{"formula": "4H-SiC", "sg": "P6₃mc", "case": "Si-site Gd, polytype 4H, cubic (k) Si site, charge state -1, N_def = 1E20 cm^-3, carrier scattering of phonons omitted", "xc": "HSE06 (partly with r2SCAN force constants) + T-matrix and Boltzmann transport", "remark": "the same calculation in r2SCAN missed its lab check on dopants that give free carriers; from a small supercell, whose images affect the defect strongly", "mean phonon-defect scattering rate from the mass change alone (2 THz) [ns⁻¹]": 2.2, "mean phonon-defect scattering rate from the mass change alone (3 THz) [ns⁻¹]": 21, "mean phonon-defect scattering rate from the mass change alone (4 THz) [ns⁻¹]": 250, "mean phonon-defect scattering rate from the mass change alone (6 THz) [ns⁻¹]": 180, "mean phonon-defect scattering rate from the mass change alone (8 THz) [ns⁻¹]": 66, "mean phonon-defect scattering rate from the mass change alone (12 THz) [ns⁻¹]": 67}